| Compound | Symmetry | System | Functional | Remark | Conduction band minimum below the vacuum level [eV] |
|---|---|---|---|---|---|
| AgP2VS6 | - | antimony substituting for phosphorus (Sb(P)) in a sheet, 1 in 4 | N12-SX | not the ground state; doubtful | 4.78 |
| Ca2PF | Pmmn | (010) surface, 10.6 Å film | HSE12 | - | 1.86 |
| BaZnP | - | film with its surfaces parallel to the (010) planes, about 12 Å thick (on the ordered crystal's own axes), with Hg for the outermost Zn | r2SCAN | - | 2.68 |
| α-quartz GeO2 | P3121 | (10-11) surface, 10.3 Å film | r2SCAN | - | 6.43 |
| KHSeO3 | P-1 | (001) surface, 11.7 Å film | HSE06 | - | 0.53 |
| ScSbSe2Te | - | sulfur substituting for tellurium (S(Te)) (next to 3 Sb) in a sheet, 1 in 6 | PBEsol | doubtful | 4.08 |
| Ga3Al2P5 | Imm2 | (010) surface, 9.6 Å film | mBEEF | - | 4.57 |
| BaCuSb (11-20) surface | P63/mmc, no. 194 | 4.5 Å film | r2SCAN | - | 2.33 |